First-principles data

ordered BeTe₀.₅S₀.₅ [No. 122] | a thermal average over PBEsol's bands (fitted to HSE06's) | electron conductivity mass m*_c from the HSE06 band structure 0.359 m0
Sc₅TaC₄ [No. 12] | DFT (r2SCAN) | width of the spectral range with hyperbolic behavior 0.00 eV | CIELAB chroma 12 | L* colour parameter 71 | a* 3 | colour coordinate b* 12 | lowest plasma energy ħω_p over all polarisations 1.35 eV
yavapaiite-type BaGe(PO₄)₂ [No. 12] | hybrid DFT (HSE06) | calculated direct gap E_g^dir 6.65 eV | D_calc 4.20 g cm⁻³ | energy relative to the most stable decomposition products -33 meV atom⁻¹
Nb4BeC2 [Cmcm] | DFT (r2SCAN) | average interband ε_2 from 800 to 2500 nm 37.2 | average 700–1350 nm optical absorption per particle volume for a small spherical nanoparticle in water 4.8 μm² per μm³ | average 400–700 nm optical absorption per particle volume for a small spherical nanoparticle in water 12.6 μm² per μm³
zinc-blende CdTe [F-43m] | hybrid DFT (HSE06) | calculated direct gap E_g^dir 1.56 eV; vs observed: band gap 1.56 eV (zincblende, 300 K)
AgMg₂GaSe₄ [No. 31] | r2SCAN+rVV10 | average volume per atom 25.3 Å^3/atom
zircon-type TmVO₄ | DFT-PBEsol | D_calc 6.20 g cm⁻³
SmRh₃C [No. 221] | DFT (r2SCAN) | D_calc 10.70 g cm⁻³ | energy relative to the most stable decomposition products 1 meV atom⁻¹ | N(E_F) 0.12 per eV per atom
full-Heusler Fe₂VSi | Meep, on r2SCAN | 365 nm extinction ratio as a wire-grid polarizer 34.6 dB | wire-grid transmission for the passed polarisation at 365 nm 68 %
YAg4Zn2 [I4/mmm] | DFT (r2SCAN) | transport spin polarization (negative if minority spins dominate) 0.00 % | minimum plasma frequency over all directions 5.17 eV | intraband plasma frequency maximised over crystal directions 5.45 eV | electron mean free path–resistivity product λρ_0 12.2 10⁻¹⁶ Ω m² | ρλ along the best axis 11.7 10⁻¹⁶ Ω m² | resistivity times electron mean free path along the axis where the product is largest 13.3 10⁻¹⁶ Ω m²
KP5 [Pnma] | DFT (r2SCAN) | enthalpy of formation -0.28 eV per atom
BaHgSn₂ [No. 63] | r2SCAN+rVV10 | compression modulus 35 GPa
(130)-oriented SrNiIn₄ surface [No. 63], ISPIN = 1 | DFT (r2SCAN) | WF 3.99 eV
Ba2GeSe [Cmcm] | hybrid DFT (HSE06) | calculated E_g 0.00 eV
Sc₃Be₂Si₄ [No. 12] | DFT (r2SCAN) | average volume per atom 15.5 Å^3/atom
Mg5FeRh6 [Immm] | DFT (r2SCAN) | magnetization M 0.00 Bohr magnetons per atom
Ti₆ON₂ [No. 136] | r2SCAN, with independent particles | film extinction coefficient at 365 nm 2.41 | 365 nm refractive index (RI) of the film 2.23
Ca₂MoO₄ [No. 61] | hybrid DFT (HSE06) | maximum local magnetic moment 1.00 μB | magnetization 0.00 T | energy of the lowest non-ferromagnetic order relative to the ferromagnetic state -73 meV per magnetic atom
Cs3BAsP [Cc] | DFT (r2SCAN) | r2SCAN-BTE phonon thermal conductivity at room temperature, maximised over all directions 0.41 W/(m·K)
LiBS₂ [No. 122], start: r²SCAN, carriers: holes | G0W0@r2SCAN, with spin-orbit coupling where it matters, at 300 K | G0W0 hole density-of-states effective mass 0.51 m0
RhPd₂Be₃ [No. 164] | DFT (r2SCAN) | width of the spectral range with hyperbolic behavior 0.00 eV | CIELAB chroma 4 | L* colour parameter 78 | a* 3 | colour coordinate b* 3 | lowest plasma energy ħω_p over all polarisations 4.52 eV
Cr₅B₂P [No. 140] | DFT (r2SCAN) (remark: the magnetic order is undecided) | maximum local magnetic moment 1.29 μB | magnetization 0.59 T | abs((N_↑ − N_↓)/(N_↑ + N_↓)) at E_F 13 %
(110)-oriented ordered Ga₁.₇₅Al₀.₂₅O₃ surface [No. 2] | DFT (r2SCAN) | E_vac − E_VBM 7.25 eV
Sc₆WO₁₂ [No. 148] | harmonic phonons in HSE06 (as a correction to r2SCAN's) | HSE06-calculated single-axis √⟨u²⟩ of O at T = 298 K 0.078 Å | HSE06 oxygen phonon band center 447 cm-1